Computed values

La3Cu3BiSb3 [R3c], temperature: 900, carriers: holes, doping: 19 | AMSET, without screening, in r2SCAN with spin-orbit coupling | hole mobility at 900 K (AMSET) 31 cm²/(V s) | AMSET thermopower at 900 K for 10¹⁹ cm⁻³ hole doping -63 uV/K | AMSET-calculated p-type power factor maximized over carrier concentration at 900 K 51.5 μW/(cm K²)
LiTaI6 [R-3], temperature: 900, bands: hse06, carriers: holes, doping: 19 | AMSET without the carriers' screening of phonons (r2SCAN's bands fitted to HSE06's, with spin-orbit coupling) | hole mobility at 900 K (AMSET) 4 cm²/(V s) | μh (AMSET, 900 K, second-best axis) 3 cm²/(V s) | ratio of POP to total scattering rate for holes in the pristine crystal at T = 900 K 97 % | Fröhlich scattering rate for holes in the pristine material at 900 K 518.0 per ps | μp from AMSET at 900 K and 10¹⁹ holes/cm³ 4 cm²/(V s) | electrical conductivity σ computed with AMSET for 10¹⁹ cm⁻³ hole doping at 900 K 7 S/cm
LaPtSb [F-43m], temperature: 900, bands: hse06, carriers: holes, doping: 19 | AMSET without the carriers' screening of phonons (r2SCAN's bands fitted to HSE06's, with spin-orbit coupling) | hole mobility at 900 K (AMSET) 619 cm²/(V s) | μh (AMSET, 900 K, second-best axis) 619 cm²/(V s) | ratio of POP to total scattering rate for holes in the pristine crystal at T = 900 K 84 % | Fröhlich scattering rate for holes in the pristine material at 900 K 8.4 per ps | μp from AMSET at 900 K and 10¹⁹ holes/cm³ 373 cm²/(V s) | electrical conductivity σ computed with AMSET for 10¹⁹ cm⁻³ hole doping at 900 K 603 S/cm
Ag2InGaTe2Se2 [C2], temperature: 900, bands: hse06, carriers: holes, doping: 19 | AMSET without the carriers' screening of phonons (r2SCAN's bands fitted to HSE06's, with spin-orbit coupling) | hole mobility at 900 K (AMSET) 12 cm²/(V s) | μh (AMSET, 900 K, second-best axis) 12 cm²/(V s) | ratio of POP to total scattering rate for holes in the pristine crystal at T = 900 K 90 % | Fröhlich scattering rate for holes in the pristine material at 900 K 148.8 per ps | μp from AMSET at 900 K and 10¹⁹ holes/cm³ 11 cm²/(V s) | electrical conductivity σ computed with AMSET for 10¹⁹ cm⁻³ hole doping at 900 K 17 S/cm
La3Cu3Bi4 [I-43d], temperature: 900, bands: hse06, carriers: holes, doping: 19 | AMSET without the carriers' screening of phonons (r2SCAN's bands fitted to HSE06's, with spin-orbit coupling) | hole mobility at 900 K (AMSET) 62 cm²/(V s) | μh (AMSET, 900 K, second-best axis) 62 cm²/(V s) | ratio of POP to total scattering rate for holes in the pristine crystal at T = 900 K 94 % | Fröhlich scattering rate for holes in the pristine material at 900 K 32.7 per ps | μp from AMSET at 900 K and 10¹⁹ holes/cm³ 60 cm²/(V s) | electrical conductivity σ computed with AMSET for 10¹⁹ cm⁻³ hole doping at 900 K 484 S/cm
Y2Bi2O7 [P21] | AMSET without the carriers' screening of phonons (r2SCAN's bands fitted to HSE06's, with spin-orbit coupling) | hole mobility at 900 K (AMSET) 0.0 cm²/(V s) | AMSET-calculated p-type power factor maximized over carrier concentration at 900 K 0.2 μW/(cm K²) | AMSET thermopower at 900 K for 10¹⁹ cm⁻³ hole doping 561 uV/K | ZT_max (p-type, T = 900 K, κph assumed) 0.02 | μh (AMSET, 900 K, second-best axis) 0.0 cm²/(V s) | Fröhlich scattering rate for holes in the pristine material at 900 K 690.5 per ps
Ag4MgCdGe2Te8 [P-4], temperature: 900, bands: hse06, carriers: holes, doping: 19 | AMSET without the carriers' screening of phonons (r2SCAN's bands fitted to HSE06's, with spin-orbit coupling) | hole mobility at 900 K (AMSET) 29 cm²/(V s) | μh (AMSET, 900 K, second-best axis) 28 cm²/(V s) | ratio of POP to total scattering rate for holes in the pristine crystal at T = 900 K 89 % | Fröhlich scattering rate for holes in the pristine material at 900 K 82.1 per ps | μp from AMSET at 900 K and 10¹⁹ holes/cm³ 24 cm²/(V s) | electrical conductivity σ computed with AMSET for 10¹⁹ cm⁻³ hole doping at 900 K 39 S/cm
Cd2Te3O8 [C2/c], temperature: 900, bands: hse06, carriers: holes, doping: 19 | AMSET without the carriers' screening of phonons (r2SCAN's bands fitted to HSE06's, with spin-orbit coupling) | hole mobility at 900 K (AMSET) 0.0 cm²/(V s) | μh (AMSET, 900 K, second-best axis) 0.0 cm²/(V s) | ratio of POP to total scattering rate for holes in the pristine crystal at T = 900 K 95 % | Fröhlich scattering rate for holes in the pristine material at 900 K 1540.4 per ps | μp from AMSET at 900 K and 10¹⁹ holes/cm³ 0.0 cm²/(V s) | electrical conductivity σ computed with AMSET for 10¹⁹ cm⁻³ hole doping at 900 K 0.00 S/cm
Si41C39 [P-4], temperature: 900, bands: hse06, carriers: holes, doping: 19 | AMSET without the carriers' screening of phonons (r2SCAN's bands fitted to HSE06's, with spin-orbit coupling) | hole mobility at 900 K (AMSET) 4 cm²/(V s) | μh (AMSET, 900 K, second-best axis) 3 cm²/(V s) | ratio of POP to total scattering rate for holes in the pristine crystal at T = 900 K 69 % | Fröhlich scattering rate for holes in the pristine material at 900 K 108.0 per ps | μp from AMSET at 900 K and 10¹⁹ holes/cm³ 2 cm²/(V s) | electrical conductivity σ computed with AMSET for 10¹⁹ cm⁻³ hole doping at 900 K 4 S/cm
LiBaH3 [Pm-3m], temperature: 900, bands: hse06, carriers: holes, doping: 19 | AMSET without the carriers' screening of phonons (r2SCAN's bands fitted to HSE06's, with spin-orbit coupling) | hole mobility at 900 K (AMSET) 21 cm²/(V s) | μh (AMSET, 900 K, second-best axis) 21 cm²/(V s) | ratio of POP to total scattering rate for holes in the pristine crystal at T = 900 K 97 % | Fröhlich scattering rate for holes in the pristine material at 900 K 183.1 per ps | μp from AMSET at 900 K and 10¹⁹ holes/cm³ 18 cm²/(V s) | electrical conductivity σ computed with AMSET for 10¹⁹ cm⁻³ hole doping at 900 K 29 S/cm
half-Heusler ZrPtSn, temperature: 900, bands: hse06, carriers: holes, doping: 19 | AMSET without the carriers' screening of phonons (r2SCAN's bands fitted to HSE06's, with spin-orbit coupling) | hole mobility at 900 K (AMSET) 27 cm²/(V s) | μh (AMSET, 900 K, second-best axis) 27 cm²/(V s) | ratio of POP to total scattering rate for holes in the pristine crystal at T = 900 K 91 % | Fröhlich scattering rate for holes in the pristine material at 900 K 64.5 per ps | μp from AMSET at 900 K and 10¹⁹ holes/cm³ 25 cm²/(V s) | electrical conductivity σ computed with AMSET for 10¹⁹ cm⁻³ hole doping at 900 K 39 S/cm
CuAu3Ga2Al2Te8 [P-4], temperature: 900, bands: hse06, carriers: holes, doping: 19 | AMSET without the carriers' screening of phonons (r2SCAN's bands fitted to HSE06's, with spin-orbit coupling) | hole mobility at 900 K (AMSET) 32 cm²/(V s) | μh (AMSET, 900 K, second-best axis) 31 cm²/(V s) | ratio of POP to total scattering rate for holes in the pristine crystal at T = 900 K 94 % | Fröhlich scattering rate for holes in the pristine material at 900 K 92.6 per ps | μp from AMSET at 900 K and 10¹⁹ holes/cm³ 28 cm²/(V s) | electrical conductivity σ computed with AMSET for 10¹⁹ cm⁻³ hole doping at 900 K 45 S/cm